DFT results

intermediate in the gas-phase formation of NbHCl4 and BH2Cl from NbCl5 and BH3 via ligand exchange, singlet, with both the old and the new bonds
functional: ωB97X-D3(BJ)
distance between the Nb and Cl atoms whose bond is broken in the reaction: 2.48 Å
bond order (Mayer) of the Nb–Cl bond broken on going from reactants to products: 0.62
distance between the B and H atoms whose bond is broken in the reaction: 1.29 Å
bond order (Mayer) of the B–H bond broken on going from reactants to products: 0.55
separation of the niobium and hydrogen atoms between which the reaction forms a bond: 1.94 Å
niobium-hydrogen bond order from Mayer analysis for the bond that the reaction forms: 0.39

gas-phase insertion reaction of SiH2 with NbCl5 giving Nb(SiH2Cl)Cl4
functional: ωB97X-D3(BJ)
length of the first reactant's niobium–chlorine bond undergoing reaction: 2.30 Å
first-reactant Mayer bond order for the Nb–Cl bond that undergoes reaction: 1.13
Nb partial charge in the first reactant (Hirshfeld scheme): 0.74 e